First-principles data

* zinc-blende indium phosphide, Pt_In defect, overall spin moment 3 μB when the defect charge is 0, 2 μB when it is -1: HSE06 + one-dimensional multiphonon theory (remark: the spin is unsure; from an extrapolated curve; such values missed their lab check badly, and real capture can be far faster) electron-capture cross section of the 0 charge state at 300 K, direct multiphonon process 9e-19 cm², electron-capture cross section of the 0 charge state at 150 K, direct multiphonon process 5.2e-20 cm², electron-capture cross section of the 0 charge state at 450 K, direct multiphonon process 4.9e-18 cm², electron capture coefficient Cn at 300 K by direct multiphonon capture, initial charge state 0 3.7e-11 cm³/s, Eσ for electron capture near 300 K, initial charge state q = 0 0.11 eV
* ordered Mg0.75Cd0.25Te (P-43m, No. 215), Sc_Mg defect, chemically ordered alloy: DD-RSH-CAM shortest Sc–Te bond length, q = +1 2.81 Å, off-center distance of the Sc dopant, charge state +1 0.01 Å, shortest Sc–Te bond length, q = 0 2.90 Å, off-center distance of the Sc dopant, charge state 0 0.00 Å
* 4H-silicon carbide (P63mc, No. 186), N_C-O_C, hexagonal–hexagonal C site pair, spin magnetic moment 1 μB at charge +2 and 0 μB at charge +1, in a higher-lying local minimum at charge +1: HISS (remark: the pair isn't bound at some charges; such barriers missed their lab check, and real ones can be far lower) height of the crossing point above the initial-state minimum in the configuration coordinate diagram, hole capture at q = +1 0.18 eV, Marcus-theory energy barrier to hole capture, initial charge +1 0.41 eV
* molybdenum disilicide (I4/mmm, No. 139), migration of the B interstitial, highest TS for 3D diffusion, B coordination: 4 Si + 2 Mo, off-lattice host Si: r2SCAN net Bader charge of boron -0.76 e, B Bader volume 9.8 Å^3
* α-Al2O3 (R-3c), Zr on Al's site next to Zr on Al's site, charge -2, atom: Al with 6 O at 1.72 to 2.07 Å, 3.3 Å from the defect: r2SCAN ground-state Bader charge of Al 2.50 e, change in Al Bader charge relative to the perfect crystal -0.01 e
* Hf-doped 2H-MoTe2 (P63/mmc) with 4.17% of Mo sites substituted (5.4×10²⁰ cm⁻³), bulk van der Waals crystal, ordered neutral dopants, lattice fixed at undoped-host r2SCAN+rVV10 values, mm2 (C2v) site, without spin-orbit coupling: LAK on r2SCAN+rVV10 geometries (remark: not checked against measurements; another form is close in energy, and other methods may prefer it) doping-induced energy shift of the lowest VBM sublevel, minority spin -0.307 eV, spectral weight of the lowest-lying minority-spin level derived from the valence-band edge 16 %, doping-induced shift of the second-lowest level of the split valence band edge (minority spin) -0.147 eV, spectral weight of the second-lowest minority-spin level derived from the valence-band edge 9 %, shift on doping of the third-lowest level into which the valence band edge splits, minority spin 0.033 eV, spectral weight of the 3rd-lowest sublevel of the split valence band maximum, minority-spin channel 34 %
* single Ag atom adsorbed on the Cu(110) surface at a biaxial tensile strain of 3%: transition-state theory on r2SCAN+rVV10 (remark: not checked against measurements; the prefactor is assumed, and may be tenfold off) exchange rate per path with a surface atom at 25 °C 6700 s⁻¹, exchange rate per path with a surface atom at 100 °C 320000 s⁻¹, exchange rate per path with a surface atom at 250 °C 2.7e+07 s⁻¹, exchange rate per path with a surface atom at 400 °C 3.1e+08 s⁻¹
* wurtzite aluminum nitride, B_Al-Sc_Al, charge +1, spin 1/2, about Cs symmetry, nucleus: N with 3 Al at 1.89 to 1.93 Å, with the most spin: PBEsol on HSE06 geometries a_iso(¹⁴N) 18.1 MHz, ¹⁴N dipolar HFCC A_dip (A∥ = A_iso + 2A_dip) 30.9 MHz, ¹⁴N quadrupole coupling constant e²qQ/h 4.80 MHz, local spin population from Voronoi analysis 0.685 electrons